Calculated properties

| formula | system | theory | remark | result |
|---|---|---|---|---|
| Mo(110), with half a layer of O in threefold hollows (2×1) | surface Mo atom (bonded to O and 10 Mo, and to S of the adsorbate; 1.1 Å below the adsorbate-free surface's top heavy atom) beside reacted EtSH (split into C2H5S (on Mo) and H (on Mo)), coverage 0.89 per nm² | RPBE ΔSCF on r²SCAN+rVV10 geometries | its lab check passed, but had no case like this; other products may be lower | binding energy of the Mo 3d5/2 photoemission line (zero at the Fermi level, calibrated using one measured line) 228.07 eV; Mo 3d5/2 binding energy shift relative to the substrate peak 0.17 eV |
| p(2×2)-reconstructed Si(100) (initially bare, buckled dimers) after an uptake of 10.2 Cl atoms nm⁻² | one impact of a neutral 25 eV Ar atom, incident along the normal, aimed at a point 0.1 Å from the highest atom, which is Cl, on a line that passes 0.10 Å from Cl 1.0 Å above the top and 1.68 Å from Si at the top, slab at 0 K | PBEsol on r²SCAN geometries | not checked against measurements; a longer run might end differently; one trajectory, not a mean | net energy change of the relaxed slab plus any departed species at rest, relative to the pristine slab and the free projectile 3.20 eV |
| α-alumina | complex of C at the O position and an O monovacancy (C(O)–V(O)), charge 0, C1 symmetry, local vibrational mode: the 2nd highest of 2, mainly a stretch of Al-C | PBEsol at r²SCAN's lattice | its lab check passed, but had no case like this; may lie within the host's longitudinal optical band | wave number within the harmonic approximation 874 cm-1 |
| [SbF₅]²⁻ dissolved in water | square pyramidal, singlet | B3LYP-D4/C-PCM with 12 explicit outer waters | - | mean distance from antimony to the coordinated fluorine atoms 2.129 angstrom; number of hydrogen bonds donated to outer-sphere water molecules 0.00; count of accepted hydrogen bonds from outer-sphere water 7 |